Computed values

We ran rev-vdW-DF2//r2SCAN+rVV10 on a neutral Te atom on Si's site in clean Si(001)-2×1, with its top layer of Sb (2.36 nm² cell) (remark: r2SCAN+rVV10 missed its lab check; includes a rearrangement of the surface) and found that its E<sub>seg</sub>(9→3), site below a dimer row, negative = favourable is -0.27 eV and its energy of the atom in the fourth layer between the dimer rows relative to the ninth layer is -0.12 eV.